First-principles data

alpha-nickel(II) molybdate, iridium atom occupying a molybdenum lattice site (Ir_Mo) (site 2 of 2), 1-in-4 replacement
functional: PBEsol
remark: doubtful: the moment doesn't fit the electron count, so bands are partly filled on this k-mesh
calculated electronic gap between occupied and empty levels: 0.000 eV